DFT results

formula; space group; case; theory; remark; E_vac − EF [eV]
SrNi2Si; #59; (100) facet, 7.9 Å film; HSE12s; -; 3.23
PtSbSe; #156; (11-20) facet, 11.7 Å film; r²SCAN+SOC; -; 5.01
La2NiAl4Ge2; I4/mmm; (100) surface, 8.5 Å film; r²SCAN+rVV10; -; 3.55
Pd8AgZn2; #71; (010) facet, 10.3 Å film; HSE06 hybrid DFT; -; 4.85
Ti4Rh5Al; #123; (110) facet, 6.2 Å film; HSE06 hybrid DFT; -; 4.37
orthorhombic perovskite calcium ruthenium trioxide; -; (001) facet, 10.6 Å film; r²SCAN+rVV10; -; 4.27
Mg4GaSn5; P4/mmm; (101) surface, 9.9 Å film; DFT (PBEsol); -; 3.79
MoRu3Si2; #123; (110) facet, 8.1 Å film; MS1; -; 4.70
Nb8V2Mo; -; film with its surfaces parallel to the (100) planes, about 8 Å thick (on the ordered crystal's own axes), with W for the outermost V; r2SCAN meta-GGA; -; 4.13
Ba4CaZn; -; film with its surfaces parallel to the (101) planes, about 8 Å thick (on the ordered crystal's own axes), with La for the outermost Ba; v2-sregTM; -; 2.75
Ti4TaN4; #87; (100) facet, 6.6 Å film; WC; -; 2.66
AuBi; #194; (10-10) facet, 4.0 Å film; HSEsol; doubtful; 3.68
SrIr4Ga2Ge4; #121; (001) facet, 13.4 Å film; DFT (PBEsol); -; 4.79
Ti3Ir2NiIn2Al; #38; (010) facet, 19.0 Å film; r²SCAN-L; -; 4.29
Sc2CoGa; -; film with its surfaces parallel to the (110) planes, about 9 Å thick, with Al for the outermost Ga; DFT (PBEsol); -; 3.65
Y3CuAl3Ge2; #189; (10-10) facet, 18.1 Å film; HSE06 hybrid DFT; -; 2.97